r²SCAN+D3(BJ) run on ordered AlP0.4As0.6 in R3m, Pb_Al center (site 3 of 5), 1 in every 15 substituted (remark: doubtful) finished: net spin magnetic moment per cell = 0.250 Bohr magnetons, maximum local spin moment = 0.027 Bohr magnetons
DFT (r2SCAN) run on Se1 Te5 Zn6 in P31m, In_Zn center (site 3 of 3), 5.56% In substitution (remark: doubtful: the moment doesn't fit the electron count, so bands are partly filled on this k-mesh) finished: net spin magnetic moment per cell = 0.719 Bohr magnetons, maximum local spin moment = 0.151 Bohr magnetons
DFT-PBE run on ordered LiTa0.5Nb0.5O3 in R3, Mg_Li center (site 1 of 2), 1 in every 8 substituted (remark: doubtful) finished: net spin magnetic moment per cell = 0.229 Bohr magnetons, maximum local spin moment = 0.046 Bohr magnetons
DFT-PBEsol run on ordered Si2.5Ge0.5N4 in Pm, neutral Vac_Si center (site 2 of 5), calculated in a cell of 28 atoms (remark: doubtful: the cell isn't fully relaxed) finished: net spin magnetic moment per cell = 3.834 Bohr magnetons, maximum local spin moment = 0.680 Bohr magnetons
DFT-PBE run on MgZnO2 in R3m, neutral Zn vacancy (site 1 of 2), 32-atom cell finished: net spin magnetic moment per cell = 2.001 Bohr magnetons, maximum local spin moment = 0.369 Bohr magnetons
DFT-PBEsol run on Bi2O2Se in I4/mmm, neutral Bi-on-Se antisite, 25-atom cell (remark: doubtful) finished: net spin magnetic moment per cell = 0.978 Bohr magnetons, maximum local spin moment = 0.383 Bohr magnetons
DFT-PBE run on C15b MgCu4Sn, Ti_Mg center, 1 in every 4 substituted (remark: doubtful) finished: net spin magnetic moment per cell = 0.815 Bohr magnetons, maximum local spin moment = 0.653 Bohr magnetons
PBE+D3(BJ) run on Bi5SbSe6 in P3m1, Sn substituting for Bi (site 3 of 5), 1 in 15 (remark: doubtful) finished: net spin magnetic moment per cell = 0.483 Bohr magnetons, maximum local spin moment = 0.033 Bohr magnetons
DFT (r2SCAN) run on Al4BAs5 in Cm, neutral As vacancy (site 3 of 5), 30-atom cell finished: net spin magnetic moment per cell = 1 Bohr magnetons, maximum local spin moment = 0.050 Bohr magnetons
DFT-PBE run on ordered W0.5Mo0.5STe in P-6m2, neutral Vac_S center, calculated in a cell of 24 atoms (remark: doubtful) finished: net spin magnetic moment per cell = 0.248 Bohr magnetons, maximum local spin moment = 0.062 Bohr magnetons
rVV10 run on ordered Ge0.5Si0.5C in P-6m2, neutral Vac_Ge center, calculated in a cell of 36 atoms (remark: doubtful: the moment doesn't fit the electron count, so bands are partly filled on this k-mesh) finished: net spin magnetic moment per cell = 3.662 Bohr magnetons, maximum local spin moment = 0.488 Bohr magnetons
DFT-PBE run on Au3 Nb1 S1 Se3 in R3m, Mo_Nb center, 1 in every 4 substituted finished: net spin magnetic moment per cell = 0.926 Bohr magnetons, maximum local spin moment = 0.536 Bohr magnetons
PBE+D2 run on ordered In0.5Ga0.5S0.25Se0.75 in P3m1, Cd_Ga center (next to 1 Ga and 3 Se), 25% Cd substitution (remark: doubtful) finished: net spin magnetic moment per cell = 0.156 Bohr magnetons, maximum local spin moment = 0.052 Bohr magnetons
DFT-PBEsol run on F2 Hf1 S1 in P4/mmm, neutral Vac_F center, calculated in a cell of 32 atoms finished: net spin magnetic moment per cell = 1 Bohr magnetons, maximum local spin moment = 0.071 Bohr magnetons
DFT-PBEsol run on KTaO3 (potassium tantalate) in P4/mmm, neutral Vac_Ta center, -1% biaxial strain in the (001) plane, 30-atom supercell finished: net spin magnetic moment per cell = 5 Bohr magnetons, maximum local spin moment = 0.614 Bohr magnetons
PBE+D3(BJ) run on InAl3O6 in R3, Cd substituting for Al (site 2 of 3), 1 in 12 finished: net spin magnetic moment per cell = 1 Bohr magnetons, maximum local spin moment = 0.085 Bohr magnetons